First-principles data

Formula & Symmetry & System & Theory & Remark & Result \\
\hline
O-substituted wurtzite AlN (anion-site fraction 6.25%) with compensating cation vacancies (cation-site fraction 2.08%) & - & (0001) film at +3% biaxial strain, Al47N45O3 cell, uniform polarization reversal through the layered hexagonal structure & PBEsol & not checked against measurements & switching barrier 165.1 meV per formula unit; energy of the reversed state relative to the start, with the dopants left in place 0.0 meV per formula unit \\
the transition state for diffusion of O into the Ru(10-11) surface & - & the most weakly bound atom of an adsorbed layer of 15.1 O atoms/nm² (10 per cell), with the others left on the surface, between its most stable site up to 2.15 Å deep and that 2.15 to 4.3 Å deep & rev-vdW-DF2 & - & height of O above the clean surface's top atoms -2.57 Å; distance from O to the nearest Ru 1.87 Å; distance from O to the nearest other O of the layer 4.21 Å; Bader charge of O -0.93 e \\
amorphous indium gallium zinc oxide with an atomic ratio of In:Ga:Zn = 1:2:1 & - & O atom (bonded to 2 Ga and 1 Zn; to 1 In, 2 Ga and 1 Zn without the defect; 2.76 Å from the defect) at interstitial H (charge -1; as a hydroxyl; nearest metals Ga at 2.4 Å, Ga at 2.4 Å, In at 2.8 Å, Ga at 2.9 Å and Ga at 3.0 Å) & r2SCAN & such values missed their lab check; a learned potential made the glass; it may ionize in a larger cell; metals trap two of the electrons, and in HSE06 such forms are almost never as stable as charge +1; includes a lasting rearrangement of the glass & quadrupole coupling C_Q of ¹⁷O 5.08 MHz; field-gradient asymmetry η 0.35 \\
a-In-Ga-O (cation ratio In:Ga = 2:1) & - & O atom (bonded to 2 In and 2 Ga; 3.36 Å from the defect) at an O vacancy holding two H (charge +2; as one H on metal and a hydroxyl; the missing O was bonded to 2 In and 2 Ga; nearest metals Ga at 1.9 Å, In at 2.2 Å, In at 2.3 Å, Ga at 3.3 Å and Ga at 3.5 Å) & r2SCAN & not checked against measurements; a learned potential made the glass; without the cell's charged background, about 0.2 eV higher per unit of positive charge; with the core hole its sign may differ & initial-state O 1s binding-energy shift (relative to its element's mean in the defect-free film) 0.37 eV; initial-state O 1s binding-energy shift (relative to the same atom without the defect) 0.15 eV \\
4H-carborundum & - & pair made of As on the Si site and vanadium on the Si site, 4H polytype, charge +1, spin 1/2, on the hexagonal site of Si and the quasi-cubic site of Si, about Cs symmetry, nucleus: C with 3 Si at 1.86 to 1.89 Å and 1 V at 1.94 Å, 1.94 Å from the atom with the most spin, mean of 2 alike & r2SCAN on HSE06 geometries & in a test radical the isotropic part was over 25% off the all-electron value & isotropic ¹³C hyperfine coupling a -16.8 MHz; axial ¹³C hyperfine coupling b (A∥ = a + 2b) 1.02 MHz \\
TiAlN2 & I4_1/amd & vacancy-mediated Ga diffusion, ordered alloy, substitutional on the N site, paired with a N vacancy & optB86b-vdW on r2SCAN geometries & not checked against measurements & solute-vacancy binding energy (positive if they attract) 0.89 eV \\
monoclinic hafnium dioxide & P2_1/c & pair made of Zr on the Hf site and interstitial Cu, charge 0, spin 1/2, about C1 symmetry, nucleus: Zr with 7 O at 2.10 to 2.32 Å and 1 Cu at 2.55 Å, part of the defect and with the most spin & DD-PBE0 on HSE06 geometries & this charge is never the stable one & net spin on the atom (in its Voronoi cell) 0.252 electrons \\
Pbcn-phase HfO2:Sr, 3.12% cation-site substitution, 1.56% compensating V_O and 3.12% uncompensated V_O on the O sublattice & - & unstressed, disorder represented by a single Hf31SrO61 quasirandom cell & r2SCAN & not checked against measurements; an electronic state is unsure & shortest edge of the pseudocubic cell 4.925 Å; middle edge of the pseudocubic cell 5.226 Å; longest edge of the pseudocubic cell 5.718 Å \\
gaseous In(hfac) & - & name: (hexafluoroacetylacetonato)indium & binary-encounter-Bethe (BEB) theory on Hartree-Fock orbitals with an ωB97M-V threshold & not checked against measurements & total electron-impact ionization cross section at 10 eV 0.115 Å²; total electron-impact ionization cross section at 12 eV 0.734 Å²; total electron-impact ionization cross section at 15 eV 1.69 Å² \\
zincblende gallium(III) phosphide & - & P on the Ga site, charge 0, C3v symmetry, local vibrational mode: the 3rd highest of 3, mostly of atoms other than the defect's P, in a phonon gap & PBEsol at r2SCAN's lattice & its lab check passed, but had no case like this & harmonic wavenumber (64-site cell, one k-point) 293 cm-1 \\
fluorinated (111) surface of cubic bixbyite In2O3, 3.4 F atoms/nm² & - & ligand transfer F* + TiCl4 → Cl* + TiFCl3, which hands Cl to a top In atom (originally bonded to 3 O and 3 F), cell area 1.78 nm² & r2SCAN+rVV10 & - & length of the new Cl-In bond in the product 2.62 Å \\
aqueous acid attack by H3O⁺ on cluster-modeled In2O3 (InCl2(H2O)-OIn(OH)2(H2O)) with hydrolytic In-O bond rupture & - & extra explicit H2O: 3, etchant: 1 mol/L, reaction type: hydrolysis & LC-ωPBE-D3(BJ)/SMD//B3LYP-D4 & this method missed its lab check; includes the metal's uptake of water; the metal may hold too few waters; forms with a further bridge, which can be much lower, were left out & Gibbs energy of the reactant complex relative to the separated reactants (25 °C) -67.4 kJ/mol; Gibbs energy of the transition state relative to the separated reactants (In-O breaks, 25 °C) -30.4 kJ/mol; Gibbs energy of the product complex relative to the separated reactants (25 °C) -36.0 kJ/mol \\
polar orthorhombic (Pca21) Hf0.25Zr0.75O2 with Mg on 3.12% of the cation sites and compensating vacancies on 1.56% of the O sites & - & stress-free, one quasi-random Zr24Hf7MgO63 cell, single domain, axis 1 the long one and 3 along the polarization as counted from fluorite & HSE06 & not checked against measurements & piezoelectric constant d33 -1.3 pm/V; piezoelectric constant d31 -4.2 pm/V; piezoelectric constant d32 -2.4 pm/V; piezoelectric constant d15 -4.1 pm/V; piezoelectric constant d24 7.0 pm/V; piezoelectric constant d33,f of a clamped film (along c) -3.13 pm/V \\
α-quartz silicon dioxide & P3_221 & pair made of Al on the Si site and Ga on the Si site, charge -1, spin 1/2, about C1 symmetry, nucleus: Si with 4 O at 1.58 to 1.62 Å, 3.91 Å from the atom with the most spin & PBEsol on HSE06 geometries & - & net spin on the atom (in its Voronoi cell) 0.001 electrons \\
reaction Pt(CH3)2(cod)* → Pt(cyclo[CH2CH2CHCHCH2CHCHCH])(CH3)2* + H* on Pt(111) & - & cod: 1,5-cyclooctadiene & harmonic transition-state theory on rev-vdW-DF2 & this method missed its lab check on barriers; an adsorbate's ring lies on the surface, and has nearly left its metal; it probably has a faster way to split & log10 of the backward rate constant in s⁻¹ (300 °C, per site at unit coverages) 4.6 \\
bare (101) surface of anatase TiO2 & - & surface Ti atom (bonded to 5 O, and to F of the adsorbate; 0.8 Å below the adsorbate-free surface's top heavy atom; one of 2 alike) beside intact adsorbed hexafluorobutadiene, surface coverage 0.86 nm⁻² & PBEsol ΔSCF on r2SCAN+rVV10 geometries & its lab check passed, but had no case like this; at best metastable, as a reacted form is lower; less sure, as electrons probably drifted into a level that the hole pulls down; less sure for a transition metal in a compound & core-level Ti 2p3/2 binding-energy shift (relative to the substrate's own line) -0.08 eV \\